Pt2Mo-type VNi2 (Immm, No. 71) / WC / density of states within about 0.2 eV of the Fermi level 0.854 states/eV per atom / mean Fermi velocity 3.482 10⁵ m/s
In4Ga3AlAs8 (P-4m2, No. 115), +1.5% uniaxial strain along [110] / r²SCAN / volume 25.6 Å³ per atom
Pb2Hg3SnS6 (P3m1, No. 156), on the lattice of Pb2Cd3SnS6 / GGA-PBEsol / mean distance to the nearest neighbour 2.783 Å / mean distance from the Hg site to its 6 nearest neighbours 2.760 Å
Co4CuIn (F-43m, No. 216), spins parallel / r²SCAN / density of states within about 0.2 eV of the Fermi level 0.925 states/eV per atom / spin polarisation near the Fermi level -56.51 % / largest spin moment on one atom 1.918 μB
CeCu2Sn2 (I4/mmm, No. 139) / HSE / spin polarisation near the Fermi level -1.34 % / largest spin moment on one atom 1.007 μB
Mg2CdHgTe4 (I-4, No. 82), +3% biaxial strain in the (001) plane, other dimensions held / WC / hole mass (harmonic mean over directions) 0.245 m_e
Ba2CuCd4Al3 (P-4m2, No. 115) / WC / density of states within about 0.2 eV of the Fermi level 0.505 states/eV per atom
CsScTe2 (P63/mmc), on the lattice of RbScTe2 / r²SCAN / elastic Debye temperature 205.0 K
TeAsI (P21/m), -1.2% biaxial strain in the (100) plane / HSE06+D3 / electron effective mass 0.28 electron masses
MoTiSe4 (C2/m, No. 12), on the lattice of HfTiSe4 / r²SCAN+rVV10 / magnetic moment 0.33 μB per atom
Pd4InGa5 (Cm), +2.25% shear strain between [010] and [100] / r²SCAN / mean distance to the nearest neighbour 2.569 Å / shortest distance from Ga to its first shell of neighbours 2.524 Å / longest distance from Ga to its first shell of neighbours 3.170 Å
NbSeS (P-3m1, No. 164), P-3m1 order with 25% unlike pairs / rSCAN / density of states within about 0.4 eV of the Fermi level 0.537 states/eV per atom
Ti2IrGe2 (P4/mbm, No. 127) / r²SCAN / volume 15.6 Å³ per atom
RbAlS2 (Immm, No. 71) / HSE / formation energy -1.41 eV per atom
fluorite-type SiO2 / r²SCAN / energy relative to the Pa-3 structure 810.8 meV/atom
BaCdBiH (P4/nmm, No. 129) / SevenNet-l3i5 (machine-learned potential) / elastic constant C44 3.25 GPa / Poisson's ratio (Hill average) 0.407 / longitudinal speed of sound in a polycrystal 2.396 km/s / transverse speed of sound in a polycrystal 0.947 km/s / elastic Debye temperature 107.0 K
EuMnAlIn2 (P4/mmm, No. 123) / rMS-RPBEl / density of states within about 0.2 eV of the Fermi level 1.323 states/eV per atom / spin polarisation near the Fermi level 75.13 % / largest spin moment on one atom 6.596 μB
TaNb3W2Mo6 (Immm, No. 71) / SevenNet-0 (machine-learned potential) / formation energy -0.17 eV per atom
LaScOSe2 (P4/nmm, No. 129) / MACE-MPA-0 (machine-learned potential) / shear modulus (Hill average) 34.39 GPa / Young's modulus (Hill average) 89.22 GPa / elastic constant C11 132.9 GPa / elastic constant C12 53.38 GPa / elastic constant C13 45.54 GPa / elastic constant C33 109.1 GPa
NbW3Mo (Fmm2), +2% uniaxial strain along [010] / r²SCAN / density of states within about 0.2 eV of the Fermi level 0.421 states/eV per atom / uniaxial stress, positive in tension 5.867 GPa
Hf2NbSnS8 (P2/m, No. 10), +2% uniaxial strain along [001] / HSE06+D3(BJ) / density of states within about 0.4 eV of the Fermi level 0.180 states/eV per atom / energy relative to the unstrained cell 3.468 meV/atom / uniaxial stress, positive in tension 2.626 GPa
C14 TiCr2 (P63/mmc), at 3 GPa / GGA-PBEsol / density of states within about 0.4 eV of the Fermi level 0.742 states/eV per atom
Pd2Cu3 (I4/mmm, No. 139) / PET-MAD-S 1.6 (machine-learned potential) (remark: without LO-TO splitting) / highest zone-center phonon 218 cm⁻¹
RuCuAl4 (C2/m) / DFT-LDA / theoretical band gap 0.00 eV